Compound	Symmetry	Method	Result
GdNi12B6	R-3m	r²SCAN	number of electrons in occupied 2p states per B atom 2.7; band center ε_2p − EF of occupied B states -4.69 eV
Mn₃Pd₁₂Te	#123	r²SCAN	number of electrons in occupied 5p states per Te atom 3.8; band center ε_5p − EF of occupied Te states -5.42 eV
La₂Pd₂Zn	#127	r²SCAN	number of electrons in occupied 5d states per La atom 2.3; band center ε_5d − EF of occupied La states -2.19 eV; number of electrons in occupied 4f states per La atom 0.2; band center ε_4f − EF of occupied La states -2.19 eV; number of electrons in occupied 4d states per Pd atom 9.2; band center ε_4d − EF of occupied Pd states -3.42 eV
BaPt3Ga4	P4/mmm	r²SCAN	number of electrons in occupied 4p states per Ga atom 2.1; band center ε_4p − EF of occupied Ga states -3.81 eV